DFT results

According to HSE06, rhombohedral LaGaO$_3$ (R$\bar{3}$c) has a computed band gap E$_g$ of 5.4 eV. As measured, LaGaO3 (orthorhombic perovskite, Pnma) has a band gap of 4.4 eV.

At the r2SCAN level, LuMoO4 (C2/c) shows a computed Kane energy at the minimum direct band gap of 0.00 eV.

According to r2SCAN+rVV10, the Be$_2$Sn$_2$AsP$_3$(001) surface (C2) has a surface energy σ of 1.2 J/m2.

According to r2SCAN, Sc$_4$AsTe$_3$ (P6$_3$/mmc) has a modulus of rigidity of 44 GPa and a Young's modulus of 111 GPa.